Calculated properties

## Ge$_{2}$HfN$_{4}$ [R3m]
PET-MAD-S 1.6 (machine-learned potential) results
mean lattice thermal conductivity at 300 K: 6.986 W/(m K)
lattice thermal conductivity across the c axis at 300 K: 6.175 W/(m K)
lattice thermal conductivity along the c axis at 300 K: 8.607 W/(m K)
mean lattice thermal conductivity at 300 K with a single isotope of each element: 7.050 W/(m K)

## scheelite-type HfGeO$_{4}$
PET-OMat-S+D3(BJ) (machine-learned potential) results
mean lattice thermal conductivity at 300 K: 10.54 W/(m K)
lattice thermal conductivity across the c axis at 300 K: 11.88 W/(m K)
lattice thermal conductivity along the c axis at 300 K: 7.838 W/(m K)
mean lattice thermal conductivity at 300 K with a single isotope of each element: 10.64 W/(m K)

## zinc-blende GaSb
r2SCAN results
mean lattice thermal conductivity at 300 K: 36.71 W/(m K)
mean lattice thermal conductivity at 300 K with a single isotope of each element: 37.66 W/(m K)
experiment: thermal conductivity = 32 W/(m K)

## normal spinel Mg$_{2}$SnO$_{4}$
PET-OMAD-S (machine-learned potential) results
mean lattice thermal conductivity at 300 K: 26.42 W/(m K)
mean lattice thermal conductivity at 300 K with a single isotope of each element: 27.69 W/(m K)